DFT results

Compound; Symmetry; Case; Method; Remark; Calculated E_gap [eV]
monoclinic Mg3Zn3GeO8; C2/m, monoclinic; -; HSE06; -; 3.9
monoclinic CsKSe; C2/m, monoclinic; fixed CsTlSe cell; TPSSh; -; 2.3
monoclinic RuAsSe; P21/c, monoclinic; -; rev-vdW-DF2; -; 0.7
Co8Al3C; P422; on the lattice of W8Al3C; AM05; -; 0.0
triclinic TlTeH; P-1, triclinic; biaxially strained by +0.8% in the (100) plane; B3LYP; doubtful: the step to a band edge, which was taken from another method's bands, may not hold here; 0.7
rhombohedral KTaF6; R-3, rhombohedral; -; DSH; -; 14.0
TiNb2WN4; P3m1; -; SCAN+rVV10; -; 0.0
orthorhombic Zn4Al; Cmmm, orthorhombic; fixed Au4Al cell; HSE06; -; 0.0